First-principles data

## regular Ge-Ge bond site in the near-interface region of Ge(001) with a nitrided GeO2 dielectric, a-GeO2 side, 0.1 Å from interface 2, local coordination 3 Ge + 1 O
TASK results
remark: one site in one model; one charge is only metastable; not converged with the cell's size; the same calculation in HSE06 missed its lab check
transition level above valence band of Ge (0/-1): 1.77 eV

## interstitial oxygen near the interface between HfO2 and Ge(001), 1.1 Å into the Ge from interface 1, the upper (001) face of Ge against HfO2, bonded to 2 Ge at charge +2, bonded to 1 Ge + 1 Hf at charge -2
TASK results
remark: one site in one model; a metastable level in HSE06; includes a wider rearrangement of the stack; its rebonding leaves an atom further out short of a bond; not converged with the cell's size; its depth differs with its charge; the same calculation in HSE06 missed its lab check
transition level above valence band of Ge (-1/-2): 0.41 eV